pyrite-type SiO₂ was studied in r2SCAN0, where its ε(0) equals 13. Measurements on SiO2 (amorphous, fused quartz) find a static permittivity of 3.9 (at 1 MHz). Within r2SCAN+U+rVV10, with HSE06's ε∞, CuBF₅ (space group C2/c) is found to have an ε(0) of 4. GdTiMoO6 (space group P21/c) was studied in r2SCAN+U, with HSE06's ε∞, where its ε(0) equals 48. GaVO4 (space group C2/m) was studied in r2SCAN+U, where its ε(0) equals 12. ordered Ga₀.₅Al₀.₅Sb (space group P4̄m2) was studied in HSEsol, where its ε(0) equals 13. Within r2SCAN, RaTiO3 (space group R3m) is found to have an ε(0) of 22. Al4Si3N8 (space group P3m1) was studied in r2SCAN, where its ε(0) equals 8. SnZnS₂ (space group P6₃mc) was studied in r2SCANh, where its ε(0) equals 16. α-AlLiO₂ (space group R3̄m) was studied in r2SCAN, where its ε(0) equals 11. Nb₃ScO₆ (space group P6₃22) was studied in r2SCANh, where its ε(0) equals 14. Within r2SCAN, GeBrF (space group Pna2₁) is found to have an ε(0) of 22. Within PBEsol+U, manganocolumbite (Nb₂MnO₆) is found to have an ε(0) of 24. Measurements on Nb2MnO6 (Pbcn) find a static permittivity of 22.4 (ceramic, microwave frequency). LaPSe₃ (space group P2₁/m) was studied in r2SCANh, where its ε(0) equals 20. NbTi₃Zr₂CsO₁₃ (space group P1̄) was studied in r2SCANh, where its ε(0) equals 14. Within r2SCAN+U, with HSE06's ε∞, V₁₀SrO₁₅ (space group Cmce) is found to have an ε(0) of 24. Li₂NaPO₄ (space group Pmn2₁) was studied in r2SCAN, where its ε(0) equals 6. ordered La₂Gd₂Cu₂Zr₀.₅Ti₀.₅O₁₀ (space group P1̄) was studied in r2SCAN+U, with HSE06's ε∞, where its ε(0) equals 26. In₃MgAsSe₄ (space group R3m) was studied in r2SCAN+rVV10, where its ε(0) equals 9. Within r2SCAN, Ti₂CaO₅ (space group Cmcm) is found to have an ε(0) of 38. Nb₂TiO₇ (space group P1) was studied in HSE06, where its ε(0) equals 38. BaRe2O8 (space group I-4) was studied in r2SCAN, where its ε(0) equals 6. SrCN₂ (space group Pnnm) was studied in HSEsol, where its ε(0) equals 8. VAlCa₂O₆ (space group P2₁/c) was studied in r2SCAN+U, where its ε(0) equals 40. AlBa₃O₄F (space group I4/mcm) was studied in r2SCAN, where its ε(0) equals 22. Within PBE0, Ti₃Mg₂O₈ (space group P4₃32) is found to have an ε(0) of 21. Within r2SCANh, La₃N₂F₃ (space group C2/m) is found to have an ε(0) of 15. ordered ZnZr₀.₉₃₇₅Ti₀.₀₆₂₅N₂ (space group P1) was studied in r2SCAN, where its ε(0) equals 16. Within r2SCAN, Si₈H₃Br₃ (space group P6₃) is found to have an ε(0) of 7.